First-principles data

According to rev-vdW-DF2, Sc2GaN3 (space group P-3m1) ((0001) in-plane biaxial strain of +2.4%) has a hole conductivity effective mass (directional harmonic mean) of 0.624 m0.
At the WC level, FeMg3S8 (space group R-3) (remark: doubtful: the gap is so narrow that the bands may be inverted) shows an electron band mass of 1.45 m0.
At the DFT-LDA level, L12 Pd3Fe shows a total magnetic moment per atom of 1.03 μB per atom. Measurements on it find a saturation moment per atom of 1.09 μB (Cu3Au type, 0 K, ordered state).
At the GGA-PBE level, Sc2Ti2O7 (space group C2/m) ((010) in-plane biaxial strain of +0.75%) (remark: doubtful) shows a hole conductivity effective mass (directional harmonic mean) of 1.561 m0.
At the LDA (VWN) level, VBr2 (vanadium dibromide) (space group P-3m1) (remark: not the ground state; doubtful) shows a hole conductivity effective mass (directional harmonic mean) of 2.700 m0.
At the MACE-MPA-0 (machine-learned potential) level, IrAgCuAl9 (space group P4mm) (+0.75% biaxial strain in the (001) plane) shows a mean atomic volume of 15.3 Å³ per atom.
According to HSE06@PBE, orthorhombic bismuth metasilicate (space group Cmc2_1) has a theoretical smallest direct gap of 3.952 eV.
According to GGA-PBE, Al4AsP3 (space group P-43m) (cell parameters taken from Ga4AsP3) has a total (electronic + ionic) dielectric constant of 10.7.
At the r²SCAN level, In2SbAs (space group P-4m2) shows an isotropic shear modulus μ (Hill approximation) of 24.59 GPa, an E_VRH of 63.32 GPa, an elastic stiffness coefficient c11 of 87.15 GPa, an elastic stiffness coefficient c12 of 22.92 GPa, an elastic stiffness coefficient c13 of 38.69 GPa and an elastic stiffness coefficient c33 of 71.91 GPa.
At the GGA-PBE level, LuInGaAlO6 (space group Cm) (uniaxially strained by +2.4% along [010], zero transverse strain) shows a ⟨d_NN⟩ of 1.943 angstrom, a minimum first-shell distance around Lu of 2.205 angstrom and a longest Lu–X distance (X = first-shell neighbor) of 2.440 angstrom.
According to PBE+D3(BJ), MoAsBr (space group R3m) (0.5 GPa) has a lowest Γ-point phonon frequency excluding acoustic modes (imaginary reported as negative) of 145.4 1/cm.
At the GGA-PBEsol level, CdSnO3 (cadmium metastannate) (space group R32) (+1.5% strain applied along the [1-100] axis) shows a lattice parameter a of 5.632 angstrom, a c lattice constant of 14.37 angstrom, a density of 7.127 g/cm^3, a ⟨d_NN⟩ of 2.113 angstrom, a minimum first-shell distance around O of 2.064 angstrom and a longest O–X distance (X = first-shell neighbor) of 2.207 angstrom. In the lab, unstrained CdSnO3 (perovskite type, Pnma) shows a density of 7.615 g/cm³ (X-ray cell volume).